| Compound | Symmetry | System | Theory | Surface energy [J/m²] |
|---|---|---|---|---|
| CuLa3(100) | Pnma | slab thickness = 10.5 Å | MACE-MPA-0 (machine-learned potential) | 0.73 |